Simulation summary

Crystal; System; Method; Remark; Gibbs energy of reaction at 25 °C [kJ/mol]
reaction CH3C(O)OOH + SiF3(SiF3) → CH3COOH + SiF3(OSiF3) in aqueous solution; 1 M in pure H2O, no dissociation, no explicit solvent waters; r2SCAN-D4/SMD//B3LYP-D4; checked against only a few measurements; -572.4
the aqueous reaction HF + Sc(OH)2(NHScF(OH)(H2O))(H2O) → Sc(OH)2(NH2)(H2O) + ScF2(OH)(H2O); undissociated molecules at 1 mol/L in pure water, no explicit solvent; DLPNO-CCSD(T)/CBS//B3LYP-D4 plus ωB97M-V/SMD solvation; "checked against only a few measurements; the continuum hydrates HF too weakly"; -114.5